{"compound": "Zn2Cd2Se2STe", "space_group": "Pmm2", "method": "DFT (PBE)", "remark": "doubtful", "m_h* (harmonic average over directions) [m_e]": 0.178}
{"compound": "ordered AlAs0.75Sb0.25", "space_group": "Amm2", "method": "SCAN", "mean atomic volume [Å³ per atom]": 24.4}
{"compound": "β-cobalt", "system": "(111) facet, 10.0 Å thick layer", "method": "DFT (PBEsol)", "⟨d_NN⟩ [Å]": 2.412, "slab thickness between the outermost nuclei [Å]": 7.920, "shortest interatomic distance [Å]": 2.403}
{"compound": "TaPtAs2Br2", "space_group": "Pm", "system": "sheet, 1 layer", "method": "DFT-LDA", "mean density of states in a window of roughly ±0.2 eV centred on E_F [states/eV per atom]": 0.489}